Within ωB97M-V//ωB97X-D3(BJ), the fragmentation pathway [IrFCl2]⁺ → IrCl2 + [F]⁺ (gas phase) (remark: not checked against measurements; a ground state's spin is unsure) is found to have a reaction energy for dissociation at 0 K of 10.62 eV. P in place of one Si atom in the top plane of the Si-terminated MnP-type RhSi(011) surface (lattice constants ordered b < a < c) was studied in BEEF-vdW on rescaled rev-vdW-DF2 geometries (remark: the same calculation in rev-vdW-DF2 missed its lab check on pure metals), where its P-on-Si defect formation energy E_f (chemical potentials: gas-phase PH3 − 3/2 H2 for P, elemental solid for Si) equals -0.25 eV and its segregation energy ΔE_seg referenced to a like site 4.2 Å beneath the surface (negative values favour this site) equals -0.26 eV. the Σ51 (772)[1-10] symmetric tilt grain boundary in bcc Mo was studied in RPBE (remark: not checked against measurements), where its separation energy equals 3.79 J/m2. rutile TiO2 with 2 La for Ti and 1 O vacancy in 8 formula units (lowest arrangement found, (110) film at -2% biaxial strain, space group P1) was studied in r2SCAN+rVV10 (remark: not checked against measurements; the rutile cell is probably only metastable; the rutile cell is partly reconstructed; for one orientation of the dopants), where its strain energy with respect to the stress-free structure equals 17.9 meV per formula unit and its ⟨σ∥⟩ (tension positive) equals -3.6 GPa. Within B2GP-PLYP-D3(BJ)//ωB97X-D3(BJ), the gas-phase dissociative electron attachment e⁻ + NEtMe2 → CH3N(CH2)CH2CH3 + H⁻ (parent molecule: ethyldimethylamine) (remark: not checked against measurements) is found to have a thermochemical threshold Eth(0 K) of 3.30 eV. gaseous MoH(SiHF2)Cp2 was studied in ωB97X-D3(BJ), where its dipole moment equals 5.05 D. Within HSE06 on r2SCAN geometries, an O atom (bonded to 1 In, 1 Ga and 1 Zn; 3.59 Å from the defect) at an O vacancy holding one H (charge -1; as H on metal; the missing O was bonded to 3 In; nearest metals In at 2.0 Å, In at 2.6 Å, In at 2.9 Å, Zn at 3.1 Å and In at 3.6 Å) in a-InGaZnO4 at a low density of 4.75 g/cm³ (remark: such values missed their lab check; a learned potential made the glass; metals trap two of the electrons, and in HSE06 such forms are almost never as stable as charge +1; the sign means little, as η is near 1) is found to have a nuclear quadrupole coupling constant C_Q of ¹⁷O of 5.77 MHz. Within PBE0-D3(BJ)//ωB97X-D3(BJ), the oxo-transfer reaction MoCl4 + N2O → MoOCl4 + N2 in the gas phase (remark: the same calculation in ωB97M-V missed its lab check on transition metals' reaction enthalpies) is found to have a reaction enthalpy ΔHr (298 K) of -231.5 kJ mol⁻¹. SiF3CH3 adsorbate on the silicon-terminated (111) face of TiSi2 in the C54 structure was studied in rev-vdW-DF2, where its ΔE_ZPE upon adsorption equals 0.01 eV, its q_Bader(ads) equals -0.06 e, its work function change upon adsorption at one adsorbate per 1.36 nm² equals 0.08 eV and its upper end of the adsorbate's harmonic vibrational spectrum equals 3035 cm-1. Within transition-state theory on rev-vdW-DF2//r2SCAN+rVV10, the reaction O-H* + HfCpCl3 → O-HfCl3* + CpH (HfCpCl3 = trichloro(cyclopentadienyl)hafnium) at a full inhibitor layer of (dimethylamino)trimethylsilane (bound by SiMe3(NMe2) + H* → SiC3H9* + C2H7N; 2.8 per nm²) on amorphous SiO2 film surface with an areal OH density of 4.1/nm² (surface cell area 1.45 nm², p = 10 Pa) (remark: not checked against measurements; a higher saddle may lie on the way; one patch of a glass that a learned potential made; the slab has a lower form; with estimated vibrations) is found to have a log10 of the surface reaction rate constant relative to the adsorbed state, k in s⁻¹, T = 250 °C of -16.0. Within r2SCAN+rVV10, a 3-layer stack of H-MoTe2 in AbA BcB AbA stacking (stacking written from the bottom layer up, anion sites capitalized, field-effect doping with two symmetric gates, 300 K electronic temperature, no relaxation upon doping, top vacuum referenced to bottom vacuum, both extrapolated to the midpoint between the two surface atomic planes) (remark: this method missed its lab check) is found to have a potential step at a p-type carrier density of 3×10¹³ cm⁻² of 0.0 mV, a potential step at a p-type carrier density of 1×10¹³ cm⁻² of 0.0 mV, a potential step at a p-type carrier density of 0.3×10¹³ cm⁻² of 0.0 mV, a potential step at zero carrier density of 0.0 mV, an electrostatic potential jump at a sheet electron density of 0.3×10¹³ cm⁻² of 0.0 mV and an electrostatic potential jump at a sheet electron density of 1×10¹³ cm⁻² of 0.0 mV. Within r2SCAN molecular dynamics, the recoil ejection of CuCl from the surface of initially bare Cu(110), then modified (added Cl: 1.4 per nm²) (kick along the outward normal to the group CuCl as a whole with ligands that it shared with its neighbours, which has 7 Cu-Cu and 1 Cl-Cu bonds to the surface and whose Cu lies 1.83 Å below the highest atom, 0.72 nm² cell at 0 K, one trajectory after a recoil of 4.452 eV) is found to have a CuCl center-of-mass kinetic energy along the surface normal at 20.61 fs of 3.68 eV, a CuCl center-of-mass kinetic energy along the surface normal at 37.28 fs of 2.84 eV, a CuCl center-of-mass kinetic energy along the surface normal at 63.94 fs of 1.84 eV, a CuCl center-of-mass kinetic energy along the surface normal at 90.71 fs of 1.19 eV, a CuCl center-of-mass kinetic energy along the surface normal at 130.9 fs of 0.61 eV and a CuCl center-of-mass kinetic energy along the surface normal at 184.48 fs of 0.27 eV. La-substituted wurtzite Al0.83Sc0.17N (4.17% cation-site substitution) (stress-free, Al38Sc8La2N48 SQS supercell, one configuration) was studied in DFT-LDA, where its basal-plane static dielectric constant at fixed strain equals 9.89 and its ε33^S (static) equals 12.29. anatase TiO2 ((001) film clamped to the lattice of SrVO3, space group I41/amd, the ideal anatase cell's axes a ≤ b) was studied in DFT-LDA (remark: the same calculation in PBEsol on the r2SCAN+rVV10 structure missed its lab check), where its electronic contribution to the permittivity along a equals 6.92, its optical dielectric constant along the b axis equals 6.92 and its clamped-ion dielectric constant in the c direction equals 6.35. An ordered monolayer of the phosphonic acid C8H19O3P (R-PO(OH)2 → RPO3H* + ½ H2, R = octyl) on bare Co(0001) substrate was studied in optB88-vdW on rev-vdW-DF2 geometries (remark: not checked against measurements; a small difference, which magnifies errors), where its reaction energy ΔEr per molecule inserted into the monolayer (from 3.17 to 3.81 molecules/nm², negative if downhill) equals -2.6 eV and its reaction energy ΔEr per molecule inserted into the monolayer (from 3.81 to 4.76 molecules/nm², negative if downhill) equals -3.0 eV. Within PW6B95-D3(BJ)//ωB97X-D3(BJ), the gas-phase ligand exchange Ru(C2H5)Cp(CO)2 + AlCl3 → RuCpCl(CO)2 + Al(C2H5)Cl2 (remark: not checked against measurements; the saddle lies below the separated products) is found to have an enthalpy of activation at 298 K (singlet pathway, from separated reactants) of 24.5 kJ mol⁻¹. The reaction Mg(PEt3)* + PEt3(g) → Mg(PEt3)2* at a top Mg atom (originally bonded to 5 Cl) on MgCl2(10-14) (1.56 nm² cell) was studied in r2SCAN+rVV10 (remark: not checked against measurements; a state may be metastable), where its reaction energy for uptake of the ligand equals -0.06 eV. A substitutional Sb impurity at the B site in cubic BN (No. 216) (charge state +2, free-carrier scattering neglected, defect concentration 1 × 10²⁰ cm⁻³) was studied in HSE06 (partly with r2SCAN force constants) + T-matrix and Boltzmann transport (remark: the same calculation in r2SCAN missed its lab check on dopants that give free carriers; the defect's scattering is probably a little low; from a small supercell, whose images affect the defect strongly), where its average phonon-defect scattering rate at 3 THz equals 3.6 ns⁻¹, its average phonon-defect scattering rate at 4 THz equals 24 ns⁻¹, its average phonon-defect scattering rate at 6 THz equals 970 ns⁻¹, its average phonon-defect scattering rate at 8 THz equals 120 ns⁻¹, its average phonon-defect scattering rate at 12 THz equals 75 ns⁻¹ and its average phonon-defect scattering rate at 16 THz equals 100 ns⁻¹. Within r2SCAN on HSE06 geometries, the complex formed by a Pt substitutional and an Al substitutional in Si (charge 0, spin 1/2, about C1 symmetry, nucleus: Si with 4 Si at 2.34 to 2.35 Å, 6.12 Å from the atom with the most spin, mean of 2 alike) is found to have a ∫(ρ↑ − ρ↓) dV over the atom's Voronoi cell of 0.036 electrons. Within transition-state theory with Eckart tunneling on PW6B95-D3(BJ)//ωB97X-D3(BJ), the gas-phase abstraction reaction of H atoms with IrH(CO)4 to give Ir(CO)4 and H2 (remark: not checked against measurements; strong spin-orbit coupling is left out) is found to have a log₁₀ of the rate coefficient in cm³ molecule⁻¹ s⁻¹ at 100 °C in the high-pressure limit of -10.6, a log₁₀ of the rate coefficient in cm³ molecule⁻¹ s⁻¹ at 200 °C in the high-pressure limit of -10.5, a log₁₀ of the rate coefficient in cm³ molecule⁻¹ s⁻¹ at 300 °C in the high-pressure limit of -10.4 and a log₁₀ of the rate coefficient in cm³ molecule⁻¹ s⁻¹ at 400 °C in the high-pressure limit of -10.3. Within DD-r2SCAN, Al on the As site in aluminum arsenide AlAs (ground-state structure at each charge state q) (remark: not checked against measurements) is found to have a minimum principal component of the elastic dipole tensor for q = 0 (positive = expansive) of 2.8 eV, an intermediate eigenvalue of the elastic dipole tensor in charge state 0 (positive for lattice expansion) of 3.8 eV and a largest principal value of the elastic dipole tensor in charge state 0 (positive for lattice expansion) of 8.8 eV. A surface N atom (bonded to 3 Ga, and to Si of the adsorbate; 0.2 Å above the adsorbate-free surface's top heavy atom) beside reacted SiMe3(NMe2) (split into C4H12NSi (on Ga and N) and CH3 (on Ga)) on clean (10-10) surface of GaN (areal coverage of 1.01 per square nanometer) was studied in r2SCAN on r2SCAN+rVV10 geometries (remark: other products may be lower), where its ground-state q_Bader(N) equals -1.87 e and its final-state partial charge on N from Bader analysis, including the charge of the core hole equals -1.50 e. Within RPBE, Al on Ni's site in MnP-type NiSi (Pnma) (remark: not checked against measurements) is found to have an Ω_rel of 7.5 Å³, a strain derivative of the formation energy under tensile biaxial strain in the (001) plane of -109 meV/% and a dE_f/dε (uniaxial stress ∥ [100], tensile ε > 0) of 2 meV/%. Within LC-ωPBE-D3(BJ)/SMD//B3LYP-D4, the aqueous cleavage of the Si-O bond of C8H24O4Si4 (SMILES C[Si]1(C)O[Si](C)(C)O[Si:1](C)(C)[O:2][Si](C)(C)O1, between its mapped atoms) by acid hydrolysis with H3O⁺ (extra explicit waters: 3, etchant: 1 M, mechanism: direct (no adduct), path: alternative to the lowest found) (remark: this method missed its lab check; probably too high, as the hydronium must stay beside the bond) is found to have a Gibbs free energy of activation ΔG‡ at 25 °C for the greatest climb from the reactants or any previously reached minimum of 104.0 kJ mol⁻¹. Within GGA-PBEsol, V migration by the interstitial mechanism in diamond-cubic Ge (Fd-3m) (path: the lowest for long-range travel, charge +2) (remark: the same calculation in r2SCAN missed its lab check) is found to have a migration volume (positive if pressure raises the barrier) of 10.8 Å³, a dE_m/dε for in-plane biaxial strain, (001) plane (ε > 0 in tension) of -53 meV/%, a lowest (signed) strain coefficient of the migration energy among orientations, under uniaxial tension along [110] of -41 meV/% and a highest change in migration barrier per unit tensile strain over all orientations, uniaxial stress along [110] of -10 meV/%. a freestanding (101)-oriented rutile SnO2 (P42/mnm) film 10 cation layers thick (pristine surface) was studied in one-shot HSE06 on r2SCAN+rVV10 orbitals and geometries (remark: not checked against measurements; the k-mesh can miss a band edge), where its mean ionization potential (IP) of the top and bottom surfaces equals 8.39 eV. Within HSE06 + Boltzmann transport with a constant mean free path, B32 LiIn (r2SCAN-relaxed structure) (remark: the same calculation in r2SCAN missed its lab check; the lattice has imaginary phonons at 295 K in one or more functionals; the mean Hall coefficient's sign depends on the scattering that is assumed) is found to have a low-field ordinary Hall constant at 295 K (positive if hole-like) of -0.666 ×10⁻¹⁰ m³/C. Within ωB97M-V/SMD//B3LYP-D4 with no outer waters, the dication [Al(C2H5NO2)(OH)(H2O)4]²⁺ in water (octahedral, singlet, ligand bound by 1 carboxyl O, protonated at amine N; ligand, in any protonation state: glycinate) is found to have a HOMO eigenvalue of -10.903 eV, an orbital energy of the possibly diffuse LUMO of 0.364 eV, a ΔE_solv (continuum model) of -892.4 kJ mol⁻¹ and a molecular dipole moment referenced to the center of mass of 3.28 D. model 2 of the a-SiO2/a-InGaZnO4 interface with a nearby oxygen vacancy (6.6 Å from interface 1 in a-InGaZnO4, coordinated by 3 Ga and 1 In) was studied in HSE (remark: one site in one model; the glass itself may hold the carrier; a nearby site is lower; a lower state of another sort isn't counted; a lower structure may be missing; this method missed its lab check), where its +2/0 CTL referenced to the VBM of amorphous InGaZnO4 equals 2.26 eV, its (+2/0) charge transition level below the CBM of amorphous InGaZnO4 equals 0.36 eV, its +2/0 CTL referenced to the VBM of amorphous SiO2 equals 3.71 eV and its (+2/0) charge transition level below the CBM of amorphous SiO2 equals 3.76 eV. Migration of the N_C–Va_C pair in zinc-blende SiC (path: the lowest for long-range travel, charge +2) was studied in GGA-PBEsol (remark: the pair may not be bound; not checked against measurements), where its activation barrier for hopping equals 4.07 eV. the gas-phase reaction AgCl(CO) → AgCl + CO was studied in PBE0-D3(BJ), where its Ag-C bond distance to the departing ligand in the reactant complex equals 1.989 Å, its total Wiberg-Mayer bond order to the leaving ligand equals 0.55, its relaxed force constant (1/compliance constant) of the scissile bond equals 164 N/m, its net charge on the dissociating ligand in the undissociated reactant from Bader analysis equals 0.05 e and its vertical electronic dissociation energy (unrelaxed fragments) equals 120 kJ mol⁻¹. Within PBEsol (partly with r2SCAN force constants) + T-matrix and Boltzmann transport, a substitutional As impurity at the O site in baddeleyite-type HfO2 (threefold-coordinated O site, charge state -1, As displaced off-site on relaxation, free-carrier scattering neglected, defect concentration 1×10²⁰ cm⁻³) (remark: the same calculation in r2SCAN missed its lab check on dopants that give free carriers; the defect's scattering is probably a little low; the host's anharmonic force constants fit less well than usual) is found to have an average phonon-defect scattering rate at 1.5 THz due to force-constant changes only of 8.7 ns⁻¹, an average phonon-defect scattering rate at 2 THz due to force-constant changes only of 55 ns⁻¹, an average phonon-defect scattering rate at 3 THz due to force-constant changes only of 85 ns⁻¹, an average phonon-defect scattering rate at 4 THz due to force-constant changes only of 84 ns⁻¹, an average phonon-defect scattering rate at 6 THz due to force-constant changes only of 130 ns⁻¹ and an average phonon-defect scattering rate at 8 THz due to force-constant changes only of 140 ns⁻¹.